With HSE06 on r2SCAN geometries, we obtain for Li_i at the 90° P-core Shockley partial in cubic GaP (F-43m) (Burgers vector 1/6⟨112⟩, line along ⟨110⟩, glide plane (111), core structure: glide set, with the double-period reconstruction, one defect per 15.4 Å of line) (remark: not checked against measurements; includes the potential of a charged line, which depends on the cell) a transition level above the bulk valence band (+1/-1, at the core) of 0.97 eV, a transition level above the bulk valence band (-1/-2, at the core) of 1.24 eV and a transition level above the bulk valence band (-2/-3, at the core) of 1.30 eV.

Calculations on P_C at a 90° C-core Shockley partial on the (0001) basal plane of hexagonal SiC (P6$_{3}$mc) (4H polytype, Burgers vector 1/3⟨1-100⟩, line along ⟨11-20⟩, glide plane (0001), core structure: glide set, with the single-period reconstruction, one defect per 12.3 Å of line) with r2SCAN (remark: not checked against measurements) yield a transition level above the bulk valence band (+1/-1, at the core) of 1.76 eV.

Calculations on Be_i at the 90° Ga-core Shockley partial in cubic GaAs (F-43m) (Burgers vector 1/6⟨112⟩, line along ⟨110⟩, glide plane (111), core structure: glide set, with the double-period reconstruction, one defect per 16.0 Å of line) with r2SCAN (remark: not checked against measurements) yield a transition level above the bulk valence band (+2/0, in the bulk) of 0.55 eV.